Calculated properties

1. wurtzite AlN (P63mc), Li on Al's site next to S on N's site, charge +2, spin 3/2, about C3v symmetry, nucleus: Al with 4 N at 1.87 to 1.89 Å, 1.89 Å from the atom with the most spin, mean of 6 alike: DD-PBE0 on HSE06 geometries (remark: the ground state is unsure; the sign means little, as η is near 1) ²⁷Al nuclear quadrupole coupling constant (NQCC) -3.60 MHz
2. Pt(CH3)2(cod) adsorbed on Pt(111), cod: 1,5-cyclooctadiene: optB88-vdW//rev-vdW-DF2 (remark: the same calculation in rev-vdW-DF2 missed its lab check) adsorption energy (negative values indicate binding) -2.19 eV, E_form (ref. Pt(s), CH4(g), H2(g)) 7.68 eV
3. zincblende aluminum arsenide (F-43m, #216), Ge dopant on an Al site (Ge_Al), total magnetization (μB): 0 for q = +1, 1 for q = 0: HSE06 (remark: such barriers missed their lab check, and real ones can be far lower) Marcus barrier for electron capture in charge state +1 0.00 eV
4. the aqueous cleavage of the Si-O bond of SiH(GeH3)2-OH (a cluster model of SiGe) by acid hydrolysis with H3O⁺, 3 further explicit waters, etchant at 1 mol/L, associative path: ωB97M-V/C-PCM//B3LYP-D4 (remark: this method missed its lab check; the change with temperature is unreliable; probably too high, as the hydronium must stay beside the bond) log10 of the reaction rate per bond in 1/s from the Eyring equation at 80 °C with 1 M etchant 3.5, log10 of the reaction rate per bond in 1/s from the Eyring equation at 160 °C with 1 M etchant 3.5
5. bixbyite indium sesquioxide, Mg-N pair (Mg_In–N_O), charge +2, C1 symmetry, atom: the defect's N, with 1 O, 1 Mg and 2 In as neighbours: r2SCAN highest single-atom vibrational wavenumber with all other atoms frozen 1036 cm-1, middle principal Einstein frequency of the atom with the rest of the lattice held fixed 295 cm-1, lowest principal Einstein frequency of the atom with the rest of the lattice held fixed 235 cm-1
6. lone Zn adatom at a square-microfaceted A step on Ni(111): transition-state theory on r²SCAN+rVV10 with RPBE's prefactor (remark: this method missed its lab check on barriers) step-edge diffusion hop rate per path along the lower side of the step at 25 °C 1.4e+07 s⁻¹, step-edge diffusion hop rate per path along the lower side of the step at 100 °C 1.7e+08 s⁻¹, step-edge diffusion hop rate per path along the lower side of the step at 250 °C 2.8e+09 s⁻¹, step-edge diffusion hop rate per path along the lower side of the step at 400 °C 1.3e+10 s⁻¹
7. cubic cobalt monosilicide (P213, #198), freestanding 1.75 nm thick membrane with (100) surface orientation, made, 32 atomic layers thick, Co/Si termination on both sides, each cut 0.87 Å above the adjacent Co/Si layer, ordered O adsorption on the top side at a coverage of 5.2 atoms/nm²: PBEsol on rescaled r²SCAN geometries largest atomic moment, m_max 0.55 μ_B, lowest signed atom-resolved magnetic moment (positive along the largest moment) -0.01 μ_B, net total of the atom-resolved magnetic moments (33-atom cell) 0.90 μ_B
8. α-Al2O3 (R-3c), C on O's site next to a vacancy of O, net spin 1 μB at charge -1 and 0 μB at charge -2, in a metastable form at charge -2: HISS (remark: such values missed their lab check) vertical photoluminescence energy for electron capture at charge -1 1.73 eV, optical ionization energy (vertical) for electron detrapping from charge -2 4.60 eV, vertical luminescence energy for valence-band hole capture, initial defect charge -2 4.85 eV, vertical photoionization energy for hole emission from charge state -1 7.72 eV
9. Cu2O (Pn-3m), Na on Cu's site, in its lowest form at each charge: HSE06 (remark: not checked against measurements) Ω_rel at q = 0 7.6 Å3, rate of change of formation energy with (001) in-plane biaxial tensile strain at charge 0 -16 meV/%, strain derivative of the defect formation energy for uniaxial stress along [110] (tensile strain positive), charge state 0, minimum over defect orientations -16 meV/%, strain derivative of the defect formation energy for uniaxial stress along [110] (tensile strain positive), charge state 0, maximum over defect orientations 5 meV/%
10. the aqueous cleavage of the Si-Si bond of SiH(SiH3)2-SiH3 (a cluster model of silicon) by HF, 4 further explicit waters, etchant at 1 mol/L, associative path: DLPNO-CCSD(T)/CBS//B3LYP-D4 plus ωB97M-V/SMD solvation (remark: this method missed its lab check; the change with temperature is unreliable) log10 of the reaction rate per bond in 1/s from the Eyring equation at 80 °C with 1 M etchant -8.6
11. amorphous In-Ga oxide (In:Ga = 2:1), In atom (bonded to 6 O at 2.11 to 2.28 Å), defect-free, quenched sample 5: LAK on r²SCAN geometries (remark: such values missed their lab check, which had only other elements; a learned potential made the glass) ¹¹⁵In nuclear quadrupole coupling constant (C_Q) 169 MHz
12. CH2CH2I adsorbed on Ir(111) precovered with 1.9 (Cp) per nm², 1.61 nm² cell: rev-vdW-DF2 (remark: this method missed its lab check on clean surfaces; the layer has a lower arrangement that the search missed) formation energy referenced to gas-phase CH4, HI and H2 0.65 eV
13. WO2Cl2 adsorbed on the silicon-terminated (112) face of tetragonal WSi2 already carrying 14.5 silicon adatoms per square nanometer, supercell area of 1.24 nm²: optB88-vdW//rev-vdW-DF2 (remark: the same calculation in rev-vdW-DF2 missed its lab check on clean surfaces; the surface itself rearranges; the search may have missed a lower arrangement of the layer) adsorption energy (negative values indicate binding) -2.58 eV
14. a shorted capacitor of polar (Pca21) Hf0.5Zr0.5O2 (001) between Mo(110) electrodes, 8 cation planes thick, ordered alloy, bcc Mo strained to fit the film, abrupt single-domain model, polarization counted from cubic fluorite, with Ti in place of the metal of the electrode's first plane at its top interface, polarized toward the top interface, planes counted from the interface that the polarization points away from: r²SCAN+rVV10 (remark: not checked against measurements) DOS at the Fermi level in cation layer 7 0.062 per eV per cation, DOS at the Fermi level in cation layer 8 0.29 per eV per cation
15. acid dissociation [Ba(C6H5O2)(H2O)8]⁺ ⇌ [Ba(C6H4O2)(H2O)6] + 2 H2O + H⁺ in water, ligand, in any protonation state: catecholate: ωB97M-V/SMD//B3LYP-D4 with no outer waters and a literature proton hydration energy (remark: this method missed its lab check; the method's mean absolute error on like measurements is 4.1 log units) ionisation constant pKa at 25 °C 10.3, standard reaction free energy ΔG° at 25 °C 58.6 kJ/mol
16. a-HfO2 with OH coverage of 6.7 nm⁻², surface Hf atom (bonded to 6 O, and to F of the adsorbate; 3.3 Å below the adsorbate-free surface's top heavy atom) beside intact adsorbed SF4, 0.84 nm⁻² coverage: r²SCAN on r²SCAN+rVV10 geometries (remark: one small patch, and a learned potential made the glass) net Bader charge of the hafnium atom in the ground state 2.64 e, Bader charge of Hf with the core hole (hole charge included) 2.79 e
17. elementary step SiH3N(CH3)2* → SiH2N(CH3)2* + H* on RuSi(110) (CsCl structure, Ru/Si termination) precovered with 12.3 F nm⁻², supercell area of 0.97 nm²: optB88-vdW//rev-vdW-DF2 (remark: the same calculation in rev-vdW-DF2 missed its lab check on clean surfaces' barriers; the layer has a lower arrangement that the search missed; the surface itself rearranges; counts from the reactant's rearranged layer; may include a further rebuilding of the surface; any barrier to entering the layer is left out) transition-state energy referenced to the vapour-phase reactant -0.91 eV
18. zincblende gallium(III) arsenide (F-43m, #216), Te-vacancy pair (Te_As–V_Ga), total magnetization (μB): 2 for q = 0, 1 for q = -1: r²SCAN + one-dimensional multiphonon theory with HSE06 coupling (remark: the carrier changes its orbital on the way; depends on the cell's size; from an extrapolated curve; such values missed their lab check badly, and real capture can be far faster) σp (direct multiphonon, 300 K, q = -1) 6.9e-14 cm²
19. 4H-silicon carbide, B-Ga pair (B_C–Ga_Si), 4H polytype, charge -1, spin 1/2, on the hexagonal site of Si and the quasi-cubic site of C, about Cs symmetry, nucleus: C with 4 Si at 1.87 to 1.90 Å, 2.99 Å from the atom with the most spin, mean of 2 alike: HSE06 carbon-13 contact hyperfine coupling 15.7 MHz, dipolar ¹³C hyperfine coupling constant T (A∥ = a_iso + 2T) 5.45 MHz, integrated spin magnetization in the atom's Voronoi volume 0.050 electrons, s contribution to the site's PAW-sphere spin magnetisation 0.004 electrons, p-orbital spin population in the atom's PAW sphere 0.029 electrons
20. otherwise H-covered Si(111), band of the scissor of SiH2 bonded to two Si (one mode per cell) at the reacting site after the step Si2H6(g) → Si2H5* + H* (at two neighbouring top atoms (bare Si and bare Si)), 1.2 nm² cell: PBEsol (remark: the product may have lower forms) harm. freq. 860 cm-1
21. reaction Ni(CH3CH(CH2)CH3)(tmeda)Cl* → Ni(tmeda)Cl* + CH3CH(CH2)CH3* on Al-terminated NiAl(100), tmeda: tetramethylethylenediamine: RPBE//rev-vdW-DF2 (remark: this method puts whole depositions too far uphill) surface reaction energy ΔE, each adsorbate in its own cell -3.21 eV
22. Si diffusion along the Σ7 (321)[-111] symmetric tilt grain boundary in fcc Rh: RPBE (remark: the same calculation in r2SCAN missed its lab check) segregation energy, E_seg, with respect to the most stable bulk site in Rh (negative for attraction) -0.84 eV
23. ferroelectric orthorhombic (Pca2_1) Hf0.5Zr0.5O2(001) sandwiched between ZrN(110) electrodes under short-circuit conditions, t = 8 cation planes, cation-ordered alloy, rock-salt ZrN strained to lattice-match the film, sharp single-domain model, P measured from the cubic fluorite phase, layers counted from the interface P points away from: r²SCAN+rVV10 (remark: not checked against measurements; the electrode is strained by up to 6.4%; an electrode reconstructed) polar cation–anion off-centring along the film normal in cation layer 2 0.24 Å, polar cation–anion off-centring along the film normal in cation layer 3 0.28 Å, polar cation–anion off-centring along the film normal in cation layer 4 0.27 Å, polar cation–anion off-centring along the film normal in cation layer 5 0.28 Å, polar cation–anion off-centring along the film normal in cation layer 6 0.27 Å, polar cation–anion off-centring along the film normal in cation layer 7 0.22 Å
24. clean Co(0001), surface Co atom (bonded to H and 9 Co; level with the adsorbate-free surface's top heavy atom; one of 4 alike) beside the adsorbed product of the step H2 → H* + H* (H2 dissociates at a bond to H), 1.19 nm⁻² coverage: r²SCAN+rVV10 (remark: the product may have lower forms) d_Co-H 1.76 Å, shortest Co–Co bond length 2.40 Å, length of the longest cobalt–cobalt bond 2.50 Å
25. amorphous In-Ga-Zn oxide (In:Ga:Zn = 4:1:1), O vacancy (charge +1; the missing O was bonded to 2 In, 1 Ga and 1 Zn; nearest metals Zn at 1.9 Å, Ga at 2.0 Å, In at 2.5 Å, In at 2.7 Å and Ga at 3.2 Å): LAK on r²SCAN geometries (remark: not checked against measurements; a learned potential made the glass; the structure isn't a minimum in HSE06; this form is never the stable one in HSE06) RMS field spread σB of the whole In, Ga and H EPR hyperfine pattern about its center of gravity 48.8 mT, standard deviation of the full EPR spectrum due to In, Ga and H hyperfine splittings excluding the largest-contributing nucleus 7.5 mT, participation ratio (PR) of the spin density as a fraction of a roughly 170-atom cell 0.048
26. BeO with 16.7% cation-site Mg doping in the layered-hexagonal (h-BN-type) phase, layers held planar, zero pressure, one Be40Mg8O48 SQS: LDA (remark: not checked against measurements) a-axis lattice constant 2.807 Å, unit-cell dimension along the c axis 4.556 Å
27. CH3 on Si-terminated MnP-type RhSi(011) (cell axes b < a < c) pre-covered with 20.2 Rh/nm², supercell area of 1.58 nm²: r²SCAN+rVV10//rev-vdW-DF2 (remark: the same calculation in rev-vdW-DF2 missed its lab check on clean surfaces) adsorption energy (negative values indicate binding) -2.23 eV, adsorption energy difference from the bare surface (positive if weaker) 0.35 eV
28. 2×1 Si0.25Ge0.75(001) with an adlayer of hydrogen everywhere but the reacting site, band of the symmetric stretch of H bonded to B and Si (mixed with the antisymmetric stretch of H bonded to B and Si; one mode per cell) at the reacting site after the step B2H6(g) → BH3* + BH3(g) (at the two atoms of one dimer (bare Si and bare Si)), 2.5 nm² surface cell: PBEsol (remark: not checked against measurements; the product may have lower forms; rough, from few k-points) IR band intensity per simulation cell (sum over both field directions parallel to the surface) 190 km/mol
29. amorphous multicomponent oxide with In, Ga and Zn cations in a mole ratio of 1:1:4, O atom (bonded to 2 Ga and 1 Zn; 2.95 Å from the defect) at an O vacancy (charge 0; the missing O was bonded to 1 In, 1 Ga and 2 Zn; nearest metals Ga at 1.6 Å, Zn at 1.7 Å, In at 2.1 Å, Zn at 2.6 Å and Ga at 3.3 Å): r2SCAN (remark: not checked against measurements; a learned potential made the glass; with the core hole its sign may differ) initial-state O 1s core-level shift (CLS) from the mean O binding energy in the defect-free film -0.26 eV, change in the atom's initial-state O 1s binding energy on introducing the defect -0.08 eV
30. β-Si3N4(10-10) functionalized with NH2 at 4.5/nm² and NH at 4.5/nm², band of the scissor of NH2 bonded to Hf and Si (mixed with the scissor of NH2 bonded to Si; one mode per cell) at the reacting site after the step N-H* + HfCl4 → N-HfCl3* + HCl, 1.3 nm² surface cell: PBEsol (remark: such values missed their lab check in r2SCAN+rVV10; the product may have lower forms) harm. freq. 1537 cm-1
31. fluorite calcium fluoride, interstitial Co (Co_i), at the lowest point of the migration energy curve: PBEsol (remark: the supercell may bias an open shell's anisotropy; not checked against measurements) lowest principal value of the defect elastic dipole, q = +1, Fermi energy at the valence-band maximum (expansion positive) 3.4 eV, intermediate principal value of the force dipole tensor (elastic dipole, positive for dilation of the crystal) in the +1 charge state, EF at the valence band top 3.4 eV, elastic dipole tensor, max. principal value (q = +1, EF at VBM, > 0 for expansion) 9.1 eV
32. amorphous multicomponent oxide with In, Ga and Zn cations in a mole ratio of 2:1:1, O atom (of those within 4 Å) whose 1s level changes most at an O vacancy (charge +2): HSE06 ΔSCF on r²SCAN geometries (remark: not checked against measurements; a learned potential made the glass; some sites aren't minima in HSE06; some sites include a lasting rearrangement of the glass) dispersion (1 s.d.) of oxygen 1s core-level shifts among 34 sites 0.41 eV